Computed values

linear response in PBEsol predicts that Li4Pb7 (Immm) has an electron-phonon coupling λ of 0.74. linear response in PBEsol predicts that HfTe (P4/nmm) has an electron-phonon coupling λ of 0.64.